Simulation summary

Calculations on the N_C defect (3-fold site) in ZnC4H4O4 (#5) (substitution level 1/16) with r2SCAN yield a total magnetization of the cell of 1 Bohr magnetons and a max. atomic spin moment ms of 0.340 Bohr magnetons.
With PBEsol, we obtain for the Eu_Gd defect (site 2 of 3) in monoclinic Gd2O3 (#12) (substitution level 1/12) a total magnetization of the cell of 83 Bohr magnetons and a max. atomic spin moment ms of 6.851 Bohr magnetons.
Calculations on the neutral Va_S defect (site 1 of 3) in BeLa3CrS7 (#173) (simulation box of 24 atoms) with r2SCAN+rVV10 (remark: not the ground state) yield a total magnetization of the cell of 8 Bohr magnetons and a max. atomic spin moment ms of 3.551 Bohr magnetons.
Calculations on a neutral Ga vacancy in GaAl4N5 (Cm) (50-atom cell) with LDA yield a total magnetization of the cell of 3 Bohr magnetons and a max. atomic spin moment ms of 0.418 Bohr magnetons.
With LDA, we obtain for the Re_Pt defect (site 2 of 3) in PtS (#84) (substitution level 1/16) a total magnetization of the cell of 0.999 Bohr magnetons and a max. atomic spin moment ms of 0.637 Bohr magnetons.
Calculations on the K_La defect in LiLa2FeO6 (#148) (substitution level 1/8) with r2SCAN (remark: not the ground state) yield a total magnetization of the cell of 14 Bohr magnetons and a max. atomic spin moment ms of 2.389 Bohr magnetons.
With WC, we obtain for Ta substituting for Ti in Sr2HfTiO6 (C2/m) (1 in 4) (remark: doubtful) a total magnetization of the cell of 0.003 Bohr magnetons and a max. atomic spin moment ms of 0.001 Bohr magnetons.
Calculations on the neutral Va_Mn defect in α-PbCl2-type MnF2 (simulation box of 24 atoms) with r2SCAN+rVV10 (remark: not the ground state) yield a total magnetization of the cell of 33 Bohr magnetons and a max. atomic spin moment ms of 4.373 Bohr magnetons.
Calculations on the Ge_Mo defect in La2MoO6 (#142) (substitution level 1/4) with PBEsol+U yield a total magnetization of the cell of 2 Bohr magnetons and a max. atomic spin moment ms of 0.356 Bohr magnetons.
With r2SCAN, we obtain for the neutral N_i defect in InGa6AlN8 (#216) (simulation box of 32 atoms) a total magnetization of the cell of 1 Bohr magnetons and a max. atomic spin moment ms of 0.478 Bohr magnetons.
With LDA, we obtain for the Mn_In defect in InSb (#156) (substitution level 1/18) (remark: doubtful: the moment doesn't fit the electron count, so bands are partly filled on this k-mesh) a total magnetization of the cell of 4.33 Bohr magnetons and a max. atomic spin moment ms of 4.060 Bohr magnetons.
With r2SCAN+rVV10, we obtain for the Mn_Ni defect in La2CoNiO6 (#148) (substitution level 1/4) a total magnetization of the cell of 13 Bohr magnetons and a max. atomic spin moment ms of 2.933 Bohr magnetons.
Calculations on the neutral Ce_Rh defect (next to 3 Ce and 6 Pb) in CeRhPb (#189) (simulation box of 27 atoms) with v2-sregTM yield a total magnetization of the cell of 2.581 Bohr magnetons and a max. atomic spin moment ms of 0.576 Bohr magnetons.
Calculations on a neutral Tl vacancy (site 2 of 2) in RbYTl2Cl6 (R3) (30-atom cell) with r2SCAN (remark: doubtful) yield a total magnetization of the cell of 1 Bohr magnetons.
With r2SCAN, we obtain for the Sr_Y defect (site 2 of 2) in YPS (#62) (substitution level 1/16) (remark: doubtful) a total magnetization of the cell of 0.000 Bohr magnetons and a max. atomic spin moment ms of 0.000 Bohr magnetons.
With r2SCAN+rVV10, we obtain for the Zn_Al defect (site 2 of 2) in Sc3In3Al2N8 (#156) (substitution level 1/4) a total magnetization of the cell of 1 Bohr magnetons and a max. atomic spin moment ms of 0.222 Bohr magnetons.
With r2SCAN, we obtain for vanadium incorporated on the indium sublattice in InGaZnO4 (#160) (substitution level 1/4) a total magnetization of the cell of 2 Bohr magnetons and a max. atomic spin moment ms of 1.688 Bohr magnetons.
With MN15-L, we obtain for the Al_Mn defect in K2MnH6 (#225) (substitution level 1/4) (remark: doubtful: the run may have ended in a false, metastable or unconverged electronic or spin state) a total magnetization of the cell of 8 Bohr magnetons.
With PBEsol, we obtain for Ru substituting for Co in Nb2CoNi3 (P63/mmc) (1 in 6) (remark: doubtful) a total magnetization of the cell of 2.868 Bohr magnetons.
With PBEsol, we obtain for Os substituting for Ru in CaRuO4 (I41/amd) (1 in 8) a total magnetization of the cell of 0.000 Bohr magnetons and a max. atomic spin moment ms of 0.802 Bohr magnetons.
With PBEsol, we obtain for the Ge_N defect (site 3 of 4) in In3N2P (#1) (substitution level 1/8) (remark: doubtful) a total magnetization of the cell of 0.197 Bohr magnetons and a max. atomic spin moment ms of 0.077 Bohr magnetons.
With r2SCAN+D3(BJ), we obtain for the Ru_Ta defect in gamma-Ba4Ta2O9 (#176) (substitution level 1/4) a total magnetization of the cell of 3 Bohr magnetons and a max. atomic spin moment ms of 1.646 Bohr magnetons.
With TM, we obtain for the Sn_P defect in Zn2MnPN4 (#42) (substitution level 1/4) (remark: doubtful) a total magnetization of the cell of 0.156 Bohr magnetons and a max. atomic spin moment ms of 3.754 Bohr magnetons.
Calculations on the neutral Va_Zn defect (site 3 of 3) in Sc2Zn3O6 (#160) (simulation box of 44 atoms) with optB88-vdW yield a total magnetization of the cell of 1.995 Bohr magnetons and a max. atomic spin moment ms of 0.300 Bohr magnetons.